Calculated properties

crystal & space group & method & magnetization M [μ_B/atom] \\
\hline
wurtzite BeTe & P63mc & DFT-r2SCAN & 0.0 \\
Ca3TeO6 & P21/c & DFT-PBEsol & 0.0 \\
Ni$_2$TiSn intermetallic & Fm-3m, cubic & DFT-r2SCAN & 0.0 \\
wurtzite LaN & P63mc & r²SCAN+rVV10 & 0.0 \\
hexagonal LiSrPO4 & P63 & r²SCAN+rVV10 & 0.0 \\
MgTeO4 & Cmmm & r²SCAN+rVV10 & 0.0 \\
Nb$_5$Sb$_4$ (niobium antimonide) & I4/m, tetragonal & DFT-r2SCAN & 0.0 \\
MgFe$_2$Ge$_2$ (magnesium iron germanide) & I4/mmm, tetragonal & DFT-r2SCAN & 0.9 \\
CaInCl$_3$ (calcium indium chloride) & Cmcm, orthorhombic & DFT-r2SCAN & 0.0 \\
Ca$_2$LaYNi$_8$ intermetallic & R3m, rhombohedral & DFT-r2SCAN & 0.0 \\
RbNaTl2OBr2 & Imm2 & rev-vdW-DF2 & 0.0 \\
Ca2(O2)Cl2 & C2/m & r²SCAN+rVV10 & 0.0 \\